Compound & Symmetry & System & Method & Remark & Result \\
\hline
germanium (Ge) & - & Sb_Ge-Va_Ge, at the measured lattice, charge -1, spin 1, about C3v symmetry, nucleus: Ge with 4 Ge at 2.45 to 2.46 Å, 4.24 Å from the atom with the most spin, mean of 3 alike & HSE06 & the ground state is unsure; probably depends on the cell's size & net spin within the atom's Voronoi cell 0.023 electrons; s contribution to the site's PAW-sphere spin magnetisation 0.002 electrons; p-orbital spin population in the atom's PAW sphere 0.013 electrons \\
monoclinic zirconium dioxide & P2₁/c, #14 & La_Zr-Ti_Zr, charge -2, spin 1/2, about C1 symmetry, nucleus: Zr with 7 O at 2.05 to 2.32 Å, 3.55 Å from the atom with the most spin & r²SCAN on HSE06 geometries & - & net spin within the atom's Voronoi cell 0.006 electrons \\
HZO (HfZrO₄) & Pc, #7 & F_O-W_Hf, polar orthorhombic phase, Hf and Zr in alternate (001) planes, charge -1, spin 1, on the O site with 2 Hf and 1 Zr at a mean 2.11 Å, about C1 symmetry, nucleus: Hf with 7 O at 2.06 to 2.21 Å, 3.18 Å from the atom with the most spin & PBEsol on HSE06 geometries & - & net spin within the atom's Voronoi cell 0.048 electrons \\
hexagonal lanthana & - & Mn_La, charge -1, spin 5/2, about C3v symmetry, nucleus: La with 7 O at 2.33 to 2.79 Å, 3.42 Å from the atom with the most spin, mean of 3 alike & r²SCAN on HSE06 geometries & - & net spin within the atom's Voronoi cell 0.002 electrons \\